Computed values

With one-shot HSE06 on r2SCAN+rVV10 orbitals and geometries, we obtain for an unsupported ultrathin film of rutile-phase TiO2 (P42/mnm) consisting of 10 cation planes parallel to (001) (in-plane lattice relaxed, with areas as cut, bare) (remark: not checked against measurements) a surface formation energy (mean of both faces) of 1.31 J m⁻².
With r2SCAN+rVV10, we obtain for polar orthorhombic (Pca21) ZrO2 with Ga on 6.25% of the cation sites and compensating vacancies on 1.56% of the O sites ((111) film at +1% biaxial strain, one quasi-random Zr30Ga2O63 cell, single domain, axis 1 the long one and 3 along the polarization as counted from fluorite) (remark: not checked against measurements) an e33 of -1.21 C/m2, an e31 of -1.60 C/m2, an e32 of -1.93 C/m2, an e15 of -0.23 C/m2 and an e24 of 0.99 C/m2.
With transition-state theory on optB88-vdW//r2SCAN+rVV10, we obtain for the reaction [C4H9S]* + TiCl4 → Cl* + [C4H9S]TiCl3 at a full inhibitor layer of butanethiol (bound by BuSH → C4H9S* + ½ H2; 5.7 per nm²) on bare Ru(0001) surface (1.57 nm² cell, gas at 10 Pa) (remark: not checked against measurements; from a constrained structure, not a true saddle; the top may be a constrained point on the way into the layer; with estimated vibrations) a k_B T² d ln k/dT for the reaction from the adsorbed state at 250 °C of 2.62 eV, a log10 of the forward rate constant from the adsorbed state (s⁻¹) at 250 °C of -13.2 and a decadic logarithm of the reaction probability per incident molecule at 250 °C of -23.1.
With transition-state theory on ωB97M-V//r2SCAN+rVV10, we obtain for the reaction O-H* + SiH3(NMe2) → O-SiH3* + HNMe2 (first ligand exchange) on OH-covered a-SiO2 with 4.1 OH nm⁻² (1.45 nm² cell) (remark: r2SCAN+rVV10 missed its lab check on barriers; a lower path may exist; one patch of a glass that a learned potential made; the products lie above the transition state) a log10 of the gas-surface reaction rate in s⁻¹ per free site at a reactant gas pressure of 1 Torr and 300 °C of 4.5, a log10 of the gas-surface reaction rate in s⁻¹ per free site at a reactant gas pressure of 1 Torr and 400 °C of 3.8, a log10(k/s⁻¹) from the adsorbed state at 100 °C of 10.2, a log10(k/s⁻¹) from the adsorbed state at 200 °C of 10.5, a log10(k/s⁻¹) from the adsorbed state at 300 °C of 10.7 and a log10(k/s⁻¹) from the adsorbed state at 400 °C of 10.8.